Simulation summary

r²SCAN predicts that an O atom (bonded to 1 In and 2 Ga; 3.71 Å from the defect) at interstitial H (charge -1; as H on metal; nearest metals Zn at 1.6 Å, Ga at 2.2 Å, Zn at 2.7 Å, Ga at 2.9 Å and In at 3.0 Å) in amorphous In-Ga-Zn oxide (In:Ga:Zn = 1:3:2) (remark: such values missed their lab check; a learned potential made the glass; usually not the lowest form at this charge) has a ¹⁷O quadrupole coupling constant (C_Q) of 5.74 MHz and a quadrupolar asymmetry of 0.44.

rev-vdW-DF2 gives the reaction Sc(Me-amd)* → Sc* + Me-amd* on Sc/Si-terminated ScSi(010) (axes c < a < b) (Me-amd: N,N'-dimethylacetamidinate) (remark: this method puts whole depositions too far uphill; the program warned about an electronic state) a surface reaction energy ΔE, each adsorbate in its own cell of 1.00 eV.

r2SCAN+rVV10 gives N2 adsorbed on β-Si3N4(0001) with 6.0 F and 6.0 NH per nm² (coverage 0.67 per nm², intact) a surface deformation energy of 0.00 eV, a deformation energy of the adsorbate of 0.00 eV, an interaction energy of the deformed adsorbate and surface of -0.16 eV, a nonlocal dispersion contribution to the adsorption energy of -0.09 eV, a ΔZPE_ads of 0.02 eV and a highest harmonic wavenumber of the adsorbate of 2430 cm^-1.

HSE06-D3(BJ)//r2SCAN+rVV10 predicts that the reaction W(CO)6 → W(CO)5* + CO (neutral ligand's displacement) on silanol-terminated SiO2(101) in the α-cristobalite structure, αOH = 4.9 OH/nm² (single silanols only) (1.63 nm² simulation cell) (remark: not checked against measurements) has a barrier height referenced to the adsorbed state of 1.54 eV, an apparent activation energy (TS relative to the separated reactants) of 0.91 eV, an Eb,rev referenced to the adsorbed products of 0.77 eV and an overall barrier height, largest energy difference between any state and a later, higher one, counting desorption of 1.54 eV.

ωB97X-D3(BJ) predicts that the vapor-phase ligand metathesis of MoCl5 with BH3 giving MoHCl4 and BH2Cl has a transition-state entropy at 298 K and 1 bar (relative to the separated reactants, doublet path, step 2 of 2) of -131.7 J/(mol K) and a zero-point contribution to the transition-state enthalpy (relative to the separated reactants, doublet path, step 2 of 2) of 8.5 kJ/mol.

PBE0-D3(BJ)//ωB97X-D3(BJ) gives the gas-phase dissociative electron attachment e⁻ + AlH2(NEtMe2) → AlH2⁻ + NEtMe2 (remark: not checked against measurements) a thermodynamic threshold energy at 0 K of 0.20 eV.

r2SCAN with spin–orbit coupling predicts that LaPd2Ga3 (P6/mmm) (r2SCAN lattice parameters and atomic positions) has a ballistic conductance per unit area across the (0001) plane of 0.426 ×10¹⁵ S/m², a ballistic conductance per unit area across the (10-10) plane of 0.626 ×10¹⁵ S/m², a ballistic conductance per unit area across the (11-20) plane of 0.645 ×10¹⁵ S/m² and a ballistic conductance per unit area across the (10-11) plane of 0.592 ×10¹⁵ S/m².

RPBE//rev-vdW-DF2 predicts that BBB(a) → B2(a) + B(a) on the Si-terminated (111) face of CoSi2 (remark: a pose that displaces a surface atom is lower; the saddle has no imaginary mode on a rigid slab; the surface itself rearranges; a lower path, on which other bonds change too, may exist) has an intrinsic activation energy of the surface step, from the adsorbed reactant of 0.85 eV.

transition-state theory on r2SCAN+rVV10 (no better than guessing on published processes) predicts that the initial uptake of tricarbonyl(cycloheptatriene)molybdenum after the inhibitor aniline (100 Pa; a full layer wherever it stays) on bare Mo(110) versus amorphous Si3N4 with 4.3 NH2 and 4.3 NH per nm² (precursor at 10 Pa) (remark: this method missed its lab check on sticking probabilities; first steps on ideal surfaces, not a film's selectivity; one patch of a glass that a learned potential made; the slab has a lower form; this approach missed its lab check on selectivity; uptake on Mo(110) is rough) has a log10 of the uptake rate ratio of Mo(110) to Si3N4 at 150 °C of -8.0, a log10 of the uptake rate ratio of Mo(110) to Si3N4 at 250 °C of -7.0 and a log10 of the uptake rate ratio of Mo(110) to Si3N4 at 350 °C of -6.6.

harmonic transition-state theory on rev-vdW-DF2 gives the reaction TaBr* → Ta* + Br* on N-terminated ε-TaN(10-11) (remark: this method missed its lab check on barriers) a lg(k_fwd/s⁻¹) at 200 °C of 6.6, a lg(k_fwd/s⁻¹) at 300 °C of 7.6, a lg(k_fwd/s⁻¹) at 400 °C of 8.3 and a log10 of the reverse reaction rate per site in s⁻¹ at unit coverages and 300 °C of 11.1.

ωB97M-V/C-PCM//B3LYP-D4 gives the reaction of the OH⁻ anion with ScF2(H2O)–OSc(OH)2(H2O) (model compound for Sc2O3) that cleaves the Sc–O linkage in water (extra explicit H2O: 3, etchant: 1 mol/L, reaction type: hydrolysis) (remark: this method missed its lab check; includes the metal's uptake of water; the metal may hold too few waters; forms with a further bridge, which can be much lower, were left out) a ΔG of the reactant complex vs. separated reactants (25 °C) of -153.5 kJ/mol, a ΔG(separated reactants → TS) at 25 °C for Sc–O rupture of -91.9 kJ/mol and a free energy of the product complex with respect to the isolated reactants at 25 °C of -99.3 kJ/mol.

one-shot HSE06 on r2SCAN+rVV10 orbitals and geometries gives a substrate-free HfO2 film 12 cation layers thick, cut parallel to the (110) plane of the cubic Fm-3m crystal (adsorbates: none, symmetry: constrained) (remark: not checked against measurements; keeps its phase only while its symmetry is held) a γ_surf (mean of both faces) of 1.5 J/m^2 and a relative energy with the bulk monoclinic (P21/c) phase set to zero of 520.3 meV per cation.

r2SCAN on HSE06 geometries predicts that Al on Ti's site next to a vacancy of O in rutile TiO2 (P42/mnm) (charge 0, spin 1/2, about C1 symmetry, nucleus: O with 3 Ti at 1.87 to 2.01 Å, 2.01 Å from the atom with the most spin) has a ¹⁷O NQCC of 1.04 MHz and an integrated spin magnetization in the atom's Voronoi volume of 0.016 electrons.

r2SCAN+rVV10//rev-vdW-DF2 gives the reaction Ru(tmm)(CO)3* + O* → Ru(CO)3* + CH2C(CH2)CH2O* on Ru(0001) precovered with 10.1 O per nm² (1.59 nm² cell, tmm: trimethylenemethane) (remark: the same calculation in rev-vdW-DF2 missed its lab check on clean surfaces' barriers; the barrier may be far too high, as the path may not begin at the reactant's lowest pose; the barrier may be too low, as DFT didn't follow the whole path; DFT didn't follow the whole path) an activation energy relative to the separately adsorbed reactants of 2.39 eV.

r2SCAN+rVV10 gives the reaction 1/2 H2(g) → H(surface) on H-adsorbed Ir(111) (θ = 3.9 H/nm², initially adsorbate-free surface) (in-plane supercell area: 0.76 nm2) (remark: this method missed its lab check) a mean differential reaction energy over the range from zero to this coverage of -0.62 eV and a coverage-averaged reaction energy, 1.3 nm⁻² → this coverage of -0.62 eV.

r2SCAN with spin–orbit coupling + Boltzmann transport with a constant mean free path predicts that ScOs2 (P6_3/mmc) (r2SCAN lattice parameters and atomic positions) (remark: not checked against measurements) has an orbital contribution to the transverse MR ratio (3-axis avg., B·λ = 100 T·nm) of 1.6 %, an orbital contribution to the transverse MR ratio (3-axis avg., B·λ = 1000 T·nm) of 46 %, an orbital LMR at B × MFP = 100 T nm (mean of three axes) of 0.66 % and an orbital LMR at B × MFP = 1000 T nm (mean of three axes) of 16 %.

r2SCAN + Boltzmann transport with a constant mean free path predicts that LaIrIn5 (P4/mmm) (r2SCAN lattice parameters and atomic positions) (remark: not checked against measurements) has an orbital contribution to the transverse MR ratio (3-axis avg., B·λ = 100 T·nm) of 2.2 %, an orbital contribution to the transverse MR ratio (3-axis avg., B·λ = 1000 T·nm) of 48 %, an orbital LMR at B × MFP = 100 T nm (mean of three axes) of 0.62 % and an orbital LMR at B × MFP = 1000 T nm (mean of three axes) of 12 %.

r²SCAN predicts that 4H-SiC (P63mc) with Sn on 1.56% of the Si sites (7.6×10²⁰ cm⁻³) (periodic array of neutral dopants, site beside 4 C (hexagonal), at the undoped r2SCAN lattice, site symmetry 3m, no spin-orbit coupling) (remark: not checked against measurements; another form is close in energy, and other methods may prefer it) has a conduction band velocity normalized to the undoped band's at the level one electron per dopant would reach (corrected for the dopant array's band folding) of 1, an unfolded conduction-band spectral weight at the Fermi level expected for one electron per dopant of 98 %, a Sn character of the conduction band at the Fermi level corresponding to one electron per dopant of 1.6 % and a contribution of the replaced host atom to the conduction band before doping, at the Fermi level for one electron per dopant of 1.2 %.

ωB97M-V/SMD//B3LYP-D4 predicts that the conversion of H2O2 + Si(OH)3(OGe(OH)3) to Ge(OH)3(OOH) + Si(OH)4 in water (un-ionized molecules at 1 M in pure water, without explicit solvation) (remark: checked against only a few measurements) has a ΔG_rxn at 25 °C of 16.7 kJ/mol and a reaction energy (electronic, no ZPE or thermal corrections) of 27.1 kJ/mol.

HSE06 ΔSCF on r2SCAN geometries gives B on Ga's site next to interstitial H in zinc-blende GaAs (F-43m) (charge -1, atom: As with 3 Ga at 2.41 to 2.42 Å, 2.2 Å from the defect) (remark: such values missed their lab check; one k-point can split like atoms by about 0.3 eV) a binding-energy shift of the As 3d photoemission peak from its position in the defect-free material of -0.94 eV.

ωB97X-D3(BJ) gives gaseous BMeEt⁻ (singlet, anion of: ethyl(methyl)boron) a ZPE of 2.757 eV.

HSE06 on r2SCAN geometries predicts that a Ga atom (bonded to 4 O; 3.10 Å from the defect) at an O vacancy (charge +2; the missing O was bonded to 1 In, 1 Ga and 1 Zn; nearest metals In at 1.7 Å, Zn at 2.1 Å, Zn at 3.0 Å, Ga at 3.1 Å and Ga at 3.4 Å) in amorphous InGaZnO4 (remark: such values missed their lab check; a learned potential made the glass; includes a lasting rearrangement of the glass) has a ⁷¹Ga quadrupolar coupling constant C_Q of 29.3 MHz.

RPBE at r2SCAN's lattice predicts that the carbon–nitrogen complex (CSi–NSi) in diamond cubic Si (Fd-3m) (charge 0, C3v symmetry, local vibrational mode: the highest of 2, 2-fold degenerate) has a harmonic wavenumber for a supercell of 64 lattice sites with single-k-point sampling of 741 cm^-1.

RPBE predicts that a silicon dangling bond back-bonded to one oxygen and two germanium atoms near the interface of HfO2/SiO2 on Si0.75Ge0.25(001) biaxially strained to match silicon (0.4 Å into the Si0.75Ge0.25 from interface 4, the lower (001) face of Si0.75Ge0.25 against SiO2, total charge 0, reaction: among the atoms of Si-Cl + H2O, a step that breaks Si-Cl and forms Si-O, Hf-Cl and Cl-H) (remark: one path at one site in one model; not checked against measurements) has a final-state energy relative to the isolated neutral passivated site and gas-phase H2O of -0.05 eV.

transition-state theory with Eckart tunneling on CCSD(T)//ωB97X-D3(BJ) predicts that the bimolecular gas-phase addition step SiH4 + OsO4 → OsO2(SiH3O)(OH) (remark: not checked against measurements; may be far slower at low pressure; its basis overbinds saddles with such heavy atoms, so the barrier is probably too low) has a log10 of the high-pressure-limit rate constant (cm³ molecule⁻¹ s⁻¹) at 100 °C of -22.8, a log10 of the high-pressure-limit rate constant (cm³ molecule⁻¹ s⁻¹) at 200 °C of -20.6, a log10 of the high-pressure-limit rate constant (cm³ molecule⁻¹ s⁻¹) at 300 °C of -19.1 and a log10 of the high-pressure-limit rate constant (cm³ molecule⁻¹ s⁻¹) at 400 °C of -18.0.

scalar-relativistic r2SCAN predicts that a single gas-phase pair of neutral Ti and La atoms (different orbitals for different spins, lowest state found) has a net number of unpaired spins at a separation of 1.4 Å of 3, a net number of unpaired spins at a separation of 1.5 Å of 3, a net number of unpaired spins at a separation of 1.6 Å of 1, a net number of unpaired spins at a separation of 1.8 Å of 1 and a net number of unpaired spins at a separation of 2 Å of 1.

ωB97M-V//ωB97X-D3(BJ) gives electron-impact ion-pair formation from gas-phase InO(OH) giving In(OH)⁺ and O⁻ (remark: not checked against measurements) a thermodynamic threshold energy at 0 K of 9.86 eV.

r2SCAN+rVV10//rev-vdW-DF2 gives OSiO(a) → SiO(a) + O(a) on the Al-terminated (100) face of RuAl (remark: not checked against measurements) a surface reaction energy ΔE, each adsorbate in its own cell of 1.07 eV.

rev-vdW-DF2//r2SCAN+rVV10 gives the reaction [C4H9S]* + CoCp2 → C5H5* + [C4H9S]Co(C5H5) (CoCp2 = bis(cyclopentadienyl)cobalt) at a full inhibitor layer of butanethiol (bound by BuSH → C4H9S* + ½ H2; 6.1 per nm²), less one molecule per cell, on clean Cu(111) (1.48 nm² periodic slab model) (remark: not checked against measurements; the separated products may be too high) a reaction energy to the fully separated products, referenced to the separated reactants of 2.63 eV.

r2SCAN with a full core hole gives an O atom (neighbours Zn at 1.92 Å (which has 4 O), Zn at 2.01 Å (5 O), In at 2.06 Å (4 O), Zn at 2.07 Å (5 O)) in amorphous InGaZnO_x (In/Ga/Zn molar ratio 2/1/2) (no defects, quench #1, broadening = 1 eV, energy calibrated to expt. ZnO peak) (remark: such values missed their lab check; a learned potential made the glass) an O K-edge onset energy (σ = 0.25 Mb) of 531.87 eV, a centre of gravity of the oxygen K-edge X-ray absorption spectrum over 528–548 eV of 538.62 eV, an O K-edge XAS peak position (1st of 4 peaks) of 535.7 eV, an O K-edge absorption peak energy (2nd of 4 peaks) of 537.2 eV, a position of the 3rd of 4 oxygen K-edge X-ray absorption peaks of 544.0 eV and an O K-edge NEXAFS peak position (4th of 4) of 546.8 eV.

ωB97M-V/SMD//B3LYP-D4 with no outer waters gives [FeCl3(OH)]²⁻ dissolved in water (tetrahedral, quintet) a min. Fe-Cl Wiberg bond order (WBO) of 0.28, a max. WBI(Fe–Cl) of 0.31 and a Fe–hydroxido Wiberg BO of 0.36.

PBE0-D3(BJ)//ωB97X-D3(BJ) gives the vapor-phase ligand metathesis of SiCl(CH3)3 with BH3 giving SiH(CH3)3 and BH2Cl (remark: not checked against measurements) a ΔH_rxn at 298 K of 12.3 kJ/mol.